DFT results

Compound, Space group, Functional, Remark, Energy of mixing from Ti3CoIr2Al6 and Nb3CoIr2Al6 in the Cmmm structure [meV/atom]
orthorhombic TiNb2CoIr2Al6, Cmmm, LDA, doubtful: it includes the strain energy of another functional's geometry, -14.65